Compound, Case, Theory, Remark, Result
bare Ru(0001), "reaction [C4H11O3P]* + Ru(PhEt)(Et-chd) → [C4H11O3P]Ru(PhEt)* + Et-chd (Ru(PhEt)(Et-chd) = (1-ethyl-1,4-cyclohexadiene)(ethylbenzene)ruthenium) at a full inhibitor layer of butylphosphonic acid (bound by BuPO3H2 → PC4H10O3* + ½ H2; 5.7 per nm²), 1.57 nm² cell", optB88-vdW//r²SCAN+rVV10, "not checked against measurements; from a constrained structure, not a true saddle; its electronic state is in doubt; the reference layer relaxed to a lower form", transition-state energy (relative to the separated reactants) 5.99 eV
clean Cu(111) surface, "reaction Ru(tmm)(CO)3 → Ru(tmm)(CO)2* + CO* (Ru(tmm)(CO)3 = tricarbonyl(trimethylenemethane)ruthenium) at a full inhibitor layer of pivalic acid (bound by tBuCOOH → C5H9O2* + ½ H2; 3.4 per nm²), cell footprint 1.48 nm²", optB88-vdW//r²SCAN+rVV10, "not checked against measurements; an unconfirmed saddle; the inhibitors move aside, over an unknown barrier", "transition-state energy (relative to the separated reactants) 2.29 eV; activation barrier (from the adsorbed state) 2.90 eV; shift of the transition-state energy by the inhibitor (inhibited less uninhibited surface, each at its best site) 2.33 eV"
non-crystalline Si3N4 with 4.3 surface NH2 and 4.3 surface NH per square nanometer, "reaction [C4H11N]* + HfCl4 → [C4H11N]·HfCl4 at a full inhibitor layer of butylamine (bound by BuNH2 → C4H11N*; 1.7 per nm²), less one molecule per cell,, cell footprint 1.16 nm²", r²SCAN+rVV10, not checked against measurements; its edge-sharing tetrahedra may be unusually reactive; one patch of a glass that a learned potential made; the reference layer relaxed to a lower form; the slab has a lower form, transition-state energy (relative to the separated reactants) -0.36 eV; activation barrier (from the adsorbed state) 2.35 eV; reaction energy (from the separated reactants to the adsorbed products) -0.52 eV; reaction energy (from the separated reactants to the separated products) 0.70 eV
a-SiO2 slab with 4.1 surface OH per nm², "reaction MoOF4 → MoOF3* + F* at a full inhibitor layer of (dimethylamino)trimethylsilane (bound by SiMe3(NMe2) + H* → SiC3H9* + C2H7N; 2.8 per nm²), cell footprint 1.45 nm²", ωB97M-V//r²SCAN+rVV10, not checked against measurements; an unconfirmed saddle; one patch of a glass that a learned potential made; the slab has a lower form, "transition-state energy (relative to the separated reactants) 0.44 eV; activation barrier (from the adsorbed state) 0.93 eV; shift of the transition-state energy by the inhibitor (inhibited less uninhibited surface, each at its best site) 0.67 eV"
a-Al2O3 slab with 7.2 surface OH per nm², "reaction [C2H3O2]* + Mo(PhEt)2 → [C2H3O2]Mo(PhEt)* + PhEt (Mo(PhEt)2 = bis(ethylbenzene)molybdenum) at a full inhibitor layer of acetic acid (bound by AcOH + OH* → C2H3O2* + H2O; 5.4 per nm²), cell footprint 1.11 nm²", optB88-vdW//r²SCAN+rVV10, not checked against measurements; an unconfirmed saddle; one patch of a glass that a learned potential made; the reference layer relaxed to a lower form; the slab has a lower form, transition-state energy (relative to the separated reactants) 0.36 eV; activation barrier (from the adsorbed state) 1.37 eV
clean W(110) surface, "reaction HfCp2Cl2 → C10H9Cl2Hf* + H* (by C-H scission; HfCp2Cl2 = dichlorobis(cyclopentadienyl)hafnium) at a full inhibitor layer of bis(dimethylamino)dimethylsilane (bound by SiMe2(NMe2)2 → SiC4H12N* + C2H6N*; 1.3 per nm²), cell footprint 1.48 nm²", optB88-vdW//r²SCAN+rVV10, "not checked against measurements; the inhibitors move aside, over an unknown barrier", "transition-state energy (relative to the separated reactants) 1.01 eV; activation barrier (from the adsorbed state) 1.54 eV; shift of the transition-state energy by the inhibitor (inhibited less uninhibited surface, each at its best site) 2.55 eV; reaction energy (from the separated reactants to the adsorbed products) 0.10 eV"
"TiN (100), bare", "reaction [C6H6N]* + Ru(C6H6)(chd) → [C6H6N]Ru(C6H6)* + chd (Ru(C6H6)(chd) = (benzene)(1,3-cyclohexadiene)ruthenium) at a full inhibitor layer of aniline (bound by aniline → C6H6N* + ½ H2; 4.5 per nm²), less one molecule per cell,, cell footprint 1.78 nm²", rev-vdW-DF2//r²SCAN+rVV10, not checked against measurements; an unconfirmed saddle; its electronic state is in doubt, transition-state energy (relative to the separated reactants) 1.97 eV; activation barrier (from the adsorbed state) 2.57 eV
a-HfO2 slab with 6.7 surface OH per nm², "reaction Hf(NMe2)4 → HfC8H24N4(H)* (in which the surface's O-H bond parts, with what it took from the surface in brackets; Hf(NMe2)4 = tetrakis(dimethylamido)hafnium) at a full inhibitor layer of butylamine (bound by BuNH2 + OH* → C4H10N* + H2O; 4.2 per nm²), cell footprint 1.19 nm²", HSE06-D3(BJ)//r²SCAN+rVV10, not checked against measurements; an unconfirmed saddle; one patch of a glass that a learned potential made, "transition-state energy (relative to the separated reactants) 0.27 eV; activation barrier (from the adsorbed state) 1.05 eV; shift of the transition-state energy by the inhibitor (inhibited less uninhibited surface, each at its best site) 2.74 eV"